{"formula": "orthorhombic (Pca2_1) HfO2(001) ferroelectric capacitor with Ti-terminated TiN(111) electrodes at zero bias", "case": "8 cation planes thick, rock-salt TiN strained to fit the film, abrupt single-domain model, polarization counted from cubic fluorite, with 1/2 O removed and 1/2 N added for each outermost cation at its top interface, polarized away from the top interface, at the interface that the polarization points away from", "xc": "r²SCAN+rVV10", "remark": "not checked against measurements", "surface density of contacts between the film's Hf and the electrode's Ti [per nm²]": 22.9, "closest Hf(film)···Ti(electrode) contact [Å]": 2.92, "⟨d⟩ of Hf(film)–Ti(electrode) contacts [Å]": 3.33}